Simulation summary

Within r²SCAN+D3(BJ), NbW<sub>3</sub>S<sub>7</sub>Se (P3m1, #156) (-1% (0001) biaxial strain) is found to have a density of states within about 0.4 eV of the Fermi level of 0.185 states/eV per atom, an energy relative to the unstrained cell of 3.531 meV/atom and a mean in-plane stress, positive in tension of -2.967 GPa.

Sr3Ru2O7 (I4/mmm) was studied in DFT-PBE, where its density of states within about 0.4 eV of the Fermi level equals 0.397 states/eV per atom, its spin polarisation near the Fermi level equals -27.05 % and its largest spin moment on one atom equals 1.362 μB.

MnAu (C2/m) was studied in DFT-PBEsol, where its density of states within about 0.4 eV of the Fermi level equals 0.765 states/eV per atom and its largest spin moment on one atom equals 3.462 μB. Experiment gives MnAu (body-centred tetragonal, c/a < 1, P4/mmm) an ordered moment of 4.2 μB (for Mn).

Cu3S2Se (P-6m2) (+1.2% uniaxial strain along [0001]) was studied in DFT (LDA), where its density of states within about 0.4 eV of the Fermi level equals 0.302 states/eV per atom, its energy relative to the unstrained cell equals 1.187 meV/atom and its uniaxial stress, positive in tension equals 1.862 GPa.

Within DFT-PBE, ZrNbGe<sub>2</sub>O<sub>8</sub> (P-4m2, #115) (remark: doubtful) is found to have a density of states within about 0.4 eV of the Fermi level of 0.172 states/eV per atom.

Within DFT (LDA), WZr<sub>4</sub>HfN<sub>6</sub> (Pm, #6) is found to have a density of states within about 0.4 eV of the Fermi level of 0.340 states/eV per atom.

TaNbW2S8 (P1) (-3% biaxial strain in the (100) plane) was studied in vdW-DF2 (remark: doubtful: the average over energy may be far from the value at the Fermi level itself, and can even change the other way), where its density of states within about 0.4 eV of the Fermi level equals 0.436 states/eV per atom.

WNb2SnS8 (C2/m) was studied in DFT-PBE, where its density of states within about 0.4 eV of the Fermi level equals 0.385 states/eV per atom.